According to r2SCAN meta-GGA, Ta3N5 in Cmcm, orthorhombic (+2.25% [001]/[010] shear strain) has an orientationally averaged effective hole mass (harmonic average) of 0.559 m_e, an elastic strain energy of 2.529 meV per atom and a shear stress component of 2.800 GPa.
According to r²SCAN+rVV10, C7H10O5 in P1, triclinic (remark: doubtful) has an orientationally averaged effective hole mass (harmonic average) of 6.848 m_e.
According to MS2, CdAlPTe in R3m, rhombohedral has an orientationally averaged effective hole mass (harmonic average) of 0.276 m_e.
At the DFT (PBEsol) level, Cu2TiS2Te in Imm2, orthorhombic (remark: doubtful: the gap is so narrow that the bands may be inverted) shows an orientationally averaged effective hole mass (harmonic average) of 0.499 m_e.
At the GLLB-SC level, KLiNb2S6 in R3, rhombohedral shows an orientationally averaged effective hole mass (harmonic average) of 0.826 m_e.
According to rVV10, C18H14N2O2Te2 in P2_1/c, monoclinic (remark: doubtful) has an orientationally averaged effective hole mass (harmonic average) of 2.582 m_e.
According to HSE06 hybrid DFT, MgCoSn2O6 in R3, rhombohedral (remark: doubtful) has an orientationally averaged effective hole mass (harmonic average) of 5.724 m_e.
At the rVV10 level, FeNb2S6 in Cm, monoclinic (remark: doubtful) shows an orientationally averaged effective hole mass (harmonic average) of 2.138 m_e.
At the GLLB-SC level, Ga2Si2O7 in C2/m, monoclinic (remark: doubtful: the differences between the cells may be largely numerical noise or rounding) shows an orientationally averaged effective hole mass (harmonic average) of 1.662 m_e.
At the mBJ level, Hg3PI3 in Pm (on the lattice of Hg3AsI3) shows an orientationally averaged effective hole mass (harmonic average) of 0.510 m_e.
At the SCAN+rVV10 level, Ag3HfBr7 in Cm, monoclinic shows an orientationally averaged effective hole mass (harmonic average) of 1.600 m_e.
At the SCAN level, Pb3HgTe4 in P1, triclinic (remark: doubtful) shows an orientationally averaged effective hole mass (harmonic average) of 0.178 m_e.
At the DFT-LDA level, SrAl2SnO6 in R32, rhombohedral (remark: doubtful) shows an orientationally averaged effective hole mass (harmonic average) of 2.217 m_e.
According to GLLB-SC, Al6Se5S in P3m1, trigonal (+1.5% equibiaxial strain in (0001)) has an orientationally averaged effective hole mass (harmonic average) of 0.679 m_e.
At the DFT (PBEsol) level, B6NP5 in Pmm2, orthorhombic shows an orientationally averaged effective hole mass (harmonic average) of 0.291 m_e.
According to mBJ, double perovskite Ba2YSbO6 in Fm-3m, cubic (+6.75% [110]/[001] shear strain) (remark: doubtful) has an orientationally averaged effective hole mass (harmonic average) of 1.814 m_e.